First-principles data

C–V pair (neutral atoms, isolated), lowest electronic state found / scalar-relativistic r2SCAN / energy of the highest occupied orbital at an internuclear distance of 0.8 Å: -2.10 eV / energy of the highest occupied orbital at an internuclear distance of 0.9 Å: -1.70 eV / energy of the highest occupied orbital at an internuclear distance of 1 Å: -2.81 eV / energy of the highest occupied orbital at an internuclear distance of 1.1 Å: -2.73 eV / energy of the highest occupied orbital at an internuclear distance of 1.2 Å: -2.97 eV / energy of the highest occupied orbital at an internuclear distance of 1.3 Å: -3.36 eV
ZrB2 in P6/mmm, slip by 1/3[2-1-10] on (01-11), between atomic planes 1.45 Å apart / r2SCAN meta-GGA (remark: not checked against measurements) / γ$_{usf}$ with in-plane atomic positions held fixed and relaxation along the plane normal: 4112 mJ/m² / normalised shear displacement at the peak of the γ-line, out-of-plane relaxation only: 0.5 / maximum restoring stress, relaxation along the plane normal only: 45.29 GPa
fluorinated silicate glass (SiOF) containing 7 at.% F (Si$_{36}$F$_{8}$O$_{68}$ cell), one He atom, at one cell's bottleneck, in a ring of 7 Si and 7 O atoms, centred 2.1 Å from the nearest atom of the undisturbed glass, closest contact He to O 2.37 Å, at the transition state / r2SCAN+rVV10 (remark: the glass is a bond-switching model) / ω$_{harm}$ of the guest (highest mode, fixed host): 410 1/cm / ω$_{harm}$ of the guest (2nd highest mode, fixed host): 180 1/cm
aqueous cleavage of the Si-N bond of SiCl(OH)2-NHSiH3 (a cluster model of nitride with leftover Cl) by acid hydrolysis with H3O⁺, 3 further explicit waters, etchant at 1 mol/L, an alternative to the lowest path found, associative path / DLPNO-CCSD(T)/CBS//B3LYP-D4 plus ωB97M-V/SMD solvation (remark: this method missed its lab check; ωB97M-V's Si-N barriers are far below those from measured etch rates) / ΔG‡(25 °C, largest rise from reactants or any earlier minimum): 71.4 kJ/mol
TiF4 adsorbed on Si/Ti-terminated C54-TiSi2(131) (axes a < b < c) / rev-vdW-DF2 (remark: some starts fell apart, so it may be short-lived) / ΔZPE_ads: 0.01 eV / Bader charge on the adsorbate (net): -0.65 e / adsorption-induced work function shift Δφ for a surface area of 1.11 nm² per adsorbate: 0.99 eV / upper end of the adsorbate's harmonic vibrational spectrum: 698 1/cm
the reaction MoOCl3* → MoCl3* + O* on Mo(321) / harmonic transition-state theory on RPBE//rev-vdW-DF2 (remark: it probably has a faster way to split; a reactant or product has no intact minimum; further bonds break past the saddle) / log10(k$_{f}$/s⁻¹) at 200 °C: 9.6 / log10(k$_{f}$/s⁻¹) at 300 °C: 10.3 / log10(k$_{f}$/s⁻¹) at 400 °C: 10.8 / log10 of the reactive uptake coefficient per gas-surface collision at T = 300 °C: 0.0
gaseous Si(O)HBr, name: bromohydridooxosilicon / ωB97X-D3(BJ) / Hirshfeld partial charge on silicon: 0.51 e / Hirshfeld partial charge on oxygen: -0.45 e / Hirshfeld partial charge on hydrogen: -0.03 e / Hirshfeld partial charge on bromine: -0.03 e
bare (111) face of copper, reaction [C5H7O2]* + Hf(OtBu)4 → OtBu* + [C5H7O2]Hf(OtBu)3* (Hf(OtBu)4 = tetrakis(tert-butoxo)hafnium) at a full inhibitor layer of acetylacetone (enol) (bound by Hacac → C5H7O2* + ½ H2; 2.7 per nm²), 1.48 nm² cell, gas at 10 Pa / transition-state theory on r2SCAN+rVV10 (remark: not checked against measurements; from a constrained structure, not a true saddle; with estimated vibrations) / log10(A / s⁻¹) for the reaction from the adsorbed state at 250 °C: 12.7 / log10 of the forward rate constant from the adsorbed state (s⁻¹) at 250 °C: -0.6
amorphous InGaZnO4 of low density (5.53 g/cm³), O atom (bonded to 1 In, 1 Ga and 1 Zn; to 1 In, 1 Ga and 2 Zn without the defect; 2.81 Å from the defect) at interstitial H (charge -1; as H on metal; nearest metals Ga at 1.6 Å, In at 2.5 Å, In at 2.5 Å, Zn at 2.6 Å and Ga at 2.6 Å) / r2SCAN meta-GGA (remark: not checked against measurements; a learned potential made the glass; usually not the lowest form at this charge; without the cell's charged background, about 0.2 eV higher per unit of positive charge; with the core hole its sign may differ) / initial-state chemical shift of the O 1s binding energy from its mean in the defect-free film: -0.28 eV / O 1s binding energy shift in the initial-state approximation, relative to the same atom without the defect: -0.46 eV
Ir3 La7 in P6$_{3}$mc, No. 186, r2SCAN structure / PBEsol + Boltzmann transport with a constant mean free path (remark: not checked against measurements) / transverse orbital magnetoresistance Δρ/ρ at Bλ = 100 T nm (averaged over three axes): 7.0 % / transverse orbital magnetoresistance Δρ/ρ at Bλ = 1000 T nm (averaged over three axes): 150 % / longitudinal orbital MR (three-axis average, field × mean free path = 100 T nm): 2.9 % / longitudinal orbital MR (three-axis average, field × mean free path = 1000 T nm): 36 %
bare (110) face of tungsten, inhibitor layer of butylamine (bound by BuNH2 → C4H10N* + ½ H2), 1.48 nm² cell / rev-vdW-DF2//r2SCAN+rVV10 (remark: r2SCAN+rVV10 missed its lab check on layers' densities and losses; this form may be reached only by further steps) / θ$_{sat}$, until sites run out or further molecules gain over 1.1 eV less than the first: 6.1 molecules per nm²
W-doped SnO$_{2}$ (P42/mnm, 6.25% of Sn sites substituted, 1.7×10²¹ cm⁻³), periodic array of neutral dopants, at the undoped r2SCAN lattice, no spin-orbit coupling / LAK on r2SCAN geometries (remark: not checked against measurements; dopant states pin the Fermi level, so the carrier count is an estimate) / mean energy of the third-lowest majority-spin W d level in the conduction band (above the valence band edge): 4.06 eV / bottom of the third-lowest majority-spin W d level in the conduction band (above the valence band edge): 4.02 eV / top of the third-lowest majority-spin W d level in the conduction band (above the valence band edge): 4.15 eV / filling of the third-lowest majority-spin W d level in the conduction band: 0.0 % / share on W of the third-lowest majority-spin W d level in the conduction band: 74 %
aqueous half-reaction [CrO2Cl2(H2O)2] + 3 H⁺ + 3 e⁻ ⇌ [CrCl2(OH)(H2O)3] / r2SCAN-D4/SMD//B3LYP-D4 with no outer waters (remark: the same calculation in ωB97M-V/SMD missed its lab check; the method's mean absolute error on like measurements is 0.26 V) / standard-state reduction potential referenced to SHE: 1.12 V
Ge dangling bond with two Ge and one O back bonds near the Ge(001)/HfO$_{2}$ interface, 0.3 Å into the Ge from interface 2, the lower (001) face of Ge against HfO2 / HSE06 hybrid DFT (remark: one site in one model) / M$_{tot}$ (spin) for charge state +1: 0.00 Bohr magnetons / minimum bond length at the Ge atom (Ge–O bond), charge state +1: 1.81 Å / atomic charge of Ge in the intrinsic atomic orbital basis, charge state +1: 0.76 e
C1 Si1 in P6$_{3}$mc, No. 186, 4H polytype, in biaxial tension in (11-20), equal strains in the plane, free along its normal / r2SCAN meta-GGA / bond distance r_Si–C (bond with the largest elongation, ε$_{biaxial}$ = 0%): 1.894 Å / bond distance r_Si–C (bond with the largest elongation, ε$_{biaxial}$ = 0.8%): 1.907 Å / bond distance r_Si–C (bond with the largest elongation, ε$_{biaxial}$ = 2%): 1.928 Å / bond distance r_Si–C (bond with the largest elongation, ε$_{biaxial}$ = 4%): 1.964 Å / bond distance r_Si–C (bond with the largest elongation, ε$_{biaxial}$ = 6%): 2.003 Å / bond distance r_Si–C (bond with the largest elongation, ε$_{biaxial}$ = 8%): 2.046 Å
EtCOOH adsorbed on amorphous SiO2 with 4.1 Si-CH3 per nm², coverage 0.69 per nm², intact / r2SCAN+rVV10 (remark: one small patch, and a learned potential made the glass; at best metastable, as a reacted form is lower in r2SCAN+rVV10) / Bader charge on the adsorbate (net, positive for electron loss): -0.01 e / adsorbate-induced shift of the vacuum level: 0.16 eV